DFT results

DFT-HSE06 gives ScBiS2 in No. 15 a N(E) within ~0.2 eV of EF of 0.117 states/eV per atom. r²SCAN+D3(BJ) predicts that Ta5Pt in C2/m has a computed energy gap of 0.0 eV. rVV10 predicts that ordered WS0.75Se1.25 in No. 156 (+2.4% (0001) biaxial strain, out-of-plane dimension fixed) (remark: without LO-TO splitting) has an ω_max(Γ) of 382 1/cm. PET-OMAD-S (machine-learned potential) gives ordered GaAs0.8Sb0.2 in No. 160 (P = 3 GPa) (remark: without LO-TO splitting) an ω_max(Γ) of 273 1/cm. DFT-HSE06 predicts that ordered Ba2In1.5Ga1.5Si in No. 44 has an E_f of -0.5 eV/atom. DFT-PBEsol gives Sc6GaN7 in No. 71 an average volume per atom of 11 Å3/atom. rVV10 predicts that ordered HgBr0.5I0.5 in No. 101 (at the lattice parameters of Au2BrI) has a lowest zone-center optical phonon frequency (negative if imaginary) of -54.95 1/cm. DFT-r2SCAN gives Nb2Ag in No. 140 a directionally averaged bare plasma frequency of 3.653 eV, a ħω_p,ab of 3.739 eV, a Drude plasma energy ħω_p along the c axis of 3.474 eV, a mean ρ0 × λ over crystal directions of 12.20 10⁻¹⁶ Ω m², a basal-plane resistivity scaling figure of merit (ρ0λ) of 11.82 10⁻¹⁶ Ω m² and an out-of-plane (c-axis) ρλ product of 13.02 10⁻¹⁶ Ω m².